Simulation summary

Q: What does r2SCAN+rVV10 give for pyridine adsorbed on Si(100)-(2×1), with one Cl on each dimer atom (coverage 0.85 per nm², intact)?
A: The deformation energy of the substrate is 0.00 eV, the adsorbate strain energy (distortion/interaction analysis) is 0.00 eV, the interaction energy between the deformed adsorbate and the deformed surface is -0.30 eV and the E_ads,nl (nonlocal dispersion part of the adsorption energy) is -0.20 eV.

Q: What does r2SCAN+rVV10 give for H2O adsorbed on α-quartz SiO2(10-10) with 7.6 vicinal silanols per nm² (coverage 0.76 per nm², intact)?
A: The deformation energy of the substrate is 0.21 eV, the adsorbate strain energy (distortion/interaction analysis) is 0.01 eV, the interaction energy between the deformed adsorbate and the deformed surface is -0.87 eV, the E_ads,nl (nonlocal dispersion part of the adsorption energy) is -0.09 eV, the change in zero-point vibrational energy on adsorption is 0.11 eV and the maximum adsorbate vibrational wavenumber (harmonic approximation) is 3843 cm-1.

Task: estimate the r2SCAN+rVV10 result for GaMe3 adsorbed on bare monoclinic HfO2(001) (coverage 0.95 per nm², intact) (remark: the surface is metastable, as it has a lower form).
Answer: deformation energy of the substrate 0.60 eV, adsorbate strain energy (distortion/interaction analysis) 0.98 eV, interaction energy between the deformed adsorbate and the deformed surface -3.25 eV and E_ads,nl (nonlocal dispersion part of the adsorption energy) -0.48 eV